## Hf3ZrO8 in I-42m
M06-SX results
mixing energy relative to HfO2 and ZrO2 in the P42/nmc structure: 0.679 meV/atom